Simulation summary

[r2SCAN] EuHgPb (P63mc), (10-10) surface, 8.6 Å film: largest on-site spin moment = 6.578 Bohr magnetons
[HSE06] Ba2HfNbO6 (I4/mmm), P substituting for O, 1 in 18: energy of substitution = 5.80 eV
[TPSS] Cs3RbOBr2 (#71) (remark: doubtful: it includes the strain energy of another functional's geometry): energy relative to the composition-weighted average of Rb4OBr2 and Cs4OBr2 in their I4/mmm forms = -9.439 meV atom⁻¹
[HSE06] Al3B2P4As(010) surface (#8), t_film = 3.6 Å: calculated minimum vertical band gap = 2.473 eV
[r2SCAN] MgAgZn2 (I-4m2), neutral Zn-on-Ag antisite, 32-atom cell: mean outward NN displacement Δr around the defect = -0.028 angstrom, max. displacement of host atoms = 0.065 angstrom
[PET-OMat-S (machine-learned potential)] perovskite Ti3AlC, Ti-site Sc (Sc_Ti), site fraction 1/24: energy of substitution = 0.28 eV
[r2SCAN] Sn7Ge2Si7 (#3), neutral Sn vacancy (V_Sn) (site 1 of 5), vs. pure elements, 32 atoms/cell (remark: doubtful: a label or description may not fit the structure that was computed): formation energy = 2.04 eV
[r2SCAN] cubic perovskite CsEuF3, Eu-site La (La_Eu), site fraction 1/8: total spin moment m_s of the cell = 49.45 Bohr magnetons, largest on-site spin moment = 6.595 Bohr magnetons
[RS-DDH] CsCO (#139): calculated bandgap energy = 4.75 eV
[PBEsol] SrScIn (#129): bulk modulus = 36 GPa
[PBEsol] Ba2Cu3Se2O2(100) surface (#139), t_film = 8.0 Å (remark: doubtful): work function φ = 4.31 eV
[HSE06] Cu3Si2 (R-3m), (0001) surface, 9.8 Å film (remark: doubtful): work function φ = 5.02 eV
[r2SCAN] Mg4LaZn (#51), neutral Mg-on-Zn antisite (Mg_Zn), calculated in a cell of 24 atoms: DOS within ~0.4 eV of E_F = 0.517 states/eV per atom
[rMS-RPBEl] Cs2Lu2Bi2S (#139), neutral Cs vacancy (V_Cs), calculated in a cell of 35 atoms: DOS within ~0.4 eV of E_F = 0.306 states/eV per atom
[WC] AgGa2AsSe2 (I-4m2), (100) surface, 8.0 Å film: work function φ = 4.50 eV
[PET-MAD-S 1.6 (machine-learned potential)] MgZn3Se2Te2 (Cm): VRH shear modulus G = 22.09 GPa, VRH Young's modulus = 57.38 GPa, Poisson's ratio (Voigt–Reuss–Hill average) = 0.299